{"formula": "wurtzite GaN", "sg": "P63mc", "case": "In on Ga's site next to Zn on Ga's site, charge -1", "xc": "r2SCAN", "remark": "such values missed their lab check, which had only other elements", "initial-state Ga 2p binding-energy shift from the perfect crystal (mean over 3 atoms 2.8 Å from the defect's centre) [eV]": -0.51, "initial-state Ga 2p binding-energy shift from the perfect crystal (mean over 2 atoms 3.5 Å from the defect's centre) [eV]": -0.46, "initial-state Ga 2p binding-energy shift from the perfect crystal (one atom 4.0 Å from the defect's centre) [eV]": -0.47, "initial-state Ga 2p binding-energy shift from the perfect crystal (mean over 2 atoms 4.2 Å from the defect's centre) [eV]": -0.45, "initial-state Ga 2p binding-energy shift from the perfect crystal (one atom 4.5 Å from the defect's centre) [eV]": -0.47, "initial-state Ga 2p binding-energy shift from the perfect crystal (one atom 4.6 Å from the defect's centre) [eV]": -0.46}